Computed values

Sc4RhZn (F-43m) was studied in DFT (r2SCAN), where its formation energy equals -0.5 eV per atom.